aqueous [Sn(C3H4N2)2(H2O)3]²⁺, roughly square pyramidal, singlet, ligand bound by 2 ring N, protonated at ring N ×2; ligand, in any protonation state: pyrazole | B3LYP-D4/C-PCM with 12 explicit outer waters (remark: a structure keeps a stray imaginary mode) | mean bond length from Sn to the ligand's ring N 2.369 Å | mean bond length from Sn to water 2.593 Å | number of hydrogen bonds donated to the outer waters 7 | number of hydrogen bonds accepted from the outer waters 1